Crystal, Space group, System, Functional, Remark, Result
In₅N₂Sb₃, Imm2, -, DFT (LDA), -, DOS within ~0.2 eV of EF 0.144 states/eV per atom
WNi, Pmma, -, DFT-PBEsol, -, DOS within ~0.2 eV of EF 0.746 states/eV per atom; mean Fermi velocity ⟨vF⟩ 3.908 10⁵ m/s
Ti₆CrSb₂, Amm2, -2% strain applied along the [001] axis, DFT-PBEsol, -, DOS within ~0.2 eV of EF 1.019 states/eV per atom; elastic strain energy 1.600 meV atom⁻¹; uniaxial stress (tension positive) -2.013 GPa
CuAuSn₈, C222, -, DFT-PBEsol, doubtful, DOS within ~0.2 eV of EF 0.456 states/eV per atom
AuSb₄, I4₁/a, -, SCAN, -, DOS within ~0.2 eV of EF 0.508 states/eV per atom
CdPt₂Al, P4/mmm, -, DFT-HSE06, -, DOS within ~0.2 eV of EF 0.213 states/eV per atom; mean Fermi velocity ⟨vF⟩ 10.58 10⁵ m/s
Sr2Pd4As3, I-4m2, +1% biaxial strain in the (001) plane, DFT-PBEsol, -, DOS within ~0.2 eV of EF 0.418 states/eV per atom; elastic strain energy 1.414 meV atom⁻¹; mean in-plane stress σ∥ (positive = tensile) 1.345 GPa
AgPd₂Zn, P4/mmm, initial symmetry P4/mmm, rMS-RPBEl, -, DOS within ~0.2 eV of EF 0.249 states/eV per atom; relative energy vs. the Fm-3m polymorph -52.37 meV atom⁻¹